We ran HISS on Nb4Rh(11-20) surface in R-3m, #166 (thickness t = 9.1 Å) and found that its calculated bandgap energy is 0.00 eV. When HfNb2N(100) surface in P4/nmm, #129 (thickness t = 8.1 Å) is calculated with DFT-r2SCAN, the mean nearest-neighbour (NN) spacing is 2.290 angstrom, the extent of the slab's atomic coordinates along the surface normal is 6.646 angstrom and the shortest nearest-neighbor distance is 1.992 angstrom. We ran r²SCAN+D4 on a neutral indium self-interstitial (In_i) in Cu4In3GaO8 in P2/m, #10 (32-atom supercell, referenced to the pure elements) and found that its formation energy E_f is 3.02 eV. When Zn6SiGe2O12 in P1, #1 is calculated with DFT-PBEsol, the B_0 is 121 GPa. We ran DFT-HSE06 on LuTeH(11-20) surface in P-6m2, #187 (thickness t = 5.8 Å) and found that its calculated bandgap energy is 1.68 eV. We ran r²SCAN+D3(BJ) on a rhodium atom occupying a sulfur lattice site (Rh_S) (site 2 of 3) in TiS3 in P21/m, #11 (1 of 24 replaced) and found that its net spin magnetisation per cell is 1 Bohr magnetons and its largest single-site spin moment (m_max) is 0.673 Bohr magnetons. When Sb substituting for Si in Mg2Si in Pnma (1 in 16) is calculated with MACE-MPA-0 (machine-learned potential), the energy of substitution is -0.55 eV. We ran DFT-PBEsol on the (010) surface of BaZnO2 in Pna21 (3.7 Å film) and found that its ionization energy is 3.65 eV.